PBEsol+D3 gives the (11-20) surface plane of InGa<sub>4</sub>Bi in P6/mmm (7.1 Å slab) a vacuum work function of 4.08 eV.